{"formula": "amorphous Si2N2O (1.7 NH2/nm², 3.4 OH/nm², 3.4 NH/nm²)", "case": "reaction O-H* + AsH3 → O-AsH2* + H2, surface cell area 1.18 nm², p = 10 Pa", "xc": "transition-state theory on ωB97M-V//r2SCAN+rVV10", "remark": "r2SCAN+rVV10 missed its lab check on sticking probabilities; its edge-sharing tetrahedra may be unusually reactive; one patch of a glass that a learned potential made; the slab has a lower form; with estimated vibrations", "lg(r_net / s⁻¹) per site, competing pathways excluded, T = 150 °C": -27.1, "lg(r_net / s⁻¹) per site, competing pathways excluded, T = 250 °C": -21.7, "lg(r_net / s⁻¹) per site, competing pathways excluded, T = 350 °C": -18.1, "lg(r_net / s⁻¹) per site, competing pathways excluded, T = 450 °C": -15.4}
{"formula": "OH-terminated amorphous SiO2 (4.1 OH/nm²)", "case": "reaction O-SiH(NMe2)2* → O-SiH2(NMe2)* + MeN=CH2 (β-hydride elimination; following O-H* + SiH(NMe2)3 → O-SiH(NMe2)2* + HNMe2; the grafted Si is bonded to one O of the surface), 1.45 nm² surface cell", "xc": "ωB97M-V//r2SCAN+rVV10 with a CCSD(T) cluster correction", "remark": "not checked against measurements; one patch of a glass that a learned potential made", "energy barrier [eV]": 3.30, "reverse activation energy from the adsorbed products [eV]": 1.81}
{"formula": "V_O in a-In-Ga-Zn-O (In:Ga:Zn = 1:3:2)", "case": "structure 2, 168 atoms per cell", "xc": "HSE06 (relaxed in HSE06)", "remark": "a learned potential made the glass; not checked against measurements; the RPA puts such levels lower in energy; corrected for the glass's own relaxation", "energy separation EC − ET for the +2/0 transition between the lowest-energy sites of the two charge states [eV]": -0.03}
{"formula": "a-InGaZnO4 at a surface coverage of 6.9 OH/nm²", "case": "reaction O-H* + SiHCl3 → O-SiHCl2* + HCl (first ligand exchange), 1.16 nm² supercell", "xc": "transition-state theory on rev-vdW-DF2//r2SCAN+rVV10", "remark": "r2SCAN+rVV10 missed its lab check on barriers; a higher saddle may lie on the way; one patch of a glass that a learned potential made; other bonds change too", "log10 of the first-order rate constant in s⁻¹ for barrier crossing from the adsorbed state at 100 °C": 8.9, "log10 of the first-order rate constant in s⁻¹ for barrier crossing from the adsorbed state at 200 °C": 9.8, "log10 of the first-order rate constant in s⁻¹ for barrier crossing from the adsorbed state at 300 °C": 10.3, "log10 of the first-order rate constant in s⁻¹ for barrier crossing from the adsorbed state at 400 °C": 10.7}